Simulation summary

DFT-r2SCAN run on Ta at the Σ9 (221)[1-10] symmetric tilt grain boundary in fcc Rh, substituting on the most compressed Rh site, one solute atom per 0.87 nm² (remark: this method missed its lab check) finished: segregation energy from substitutional solution in bulk rhodium (negative when the solute is bound) = 0.09 eV